{"compound": "splitting of Si(OH)F2-OSiH3 (model cluster for SiO2) at its Si–O bond by aqueous HF with two etchant molecules taking part", "system": "associative reaction path, 1 M etchant as a preformed complex, 3 added explicit waters", "method": "LC-ωPBE-D3(BJ)/SMD//B3LYP-D4", "remark": "this method missed its lab check; in ωB97M-V/SMD it lies below a neighboring minimum, so is no barrier from that side", "Gibbs free energy of TS3 (4 H transfers) relative to the separated reactants at 25 °C [kJ/mol]": 28.4, "relative Gibbs energy of TS5 (H transfer, 25 °C, separated reactants = 0) [kJ/mol]": 2.2}
{"compound": "attack by HF(aq) on the SiON model cluster Si(OSiH3)(NH2)2-NHSiH3 with rupture of the Si–N bond", "system": "with 3 extra explicit water molecules and 1 M etchant, via an associative route", "method": "r²SCAN-D4/SMD//B3LYP-D4", "remark": "this method missed its lab check; in ωB97M-V/SMD it lies below a neighboring minimum, so is no barrier from that side", "free energy of the H-transfer transition state TS3 relative to the isolated reactants at 25 °C [kJ/mol]": -39.2}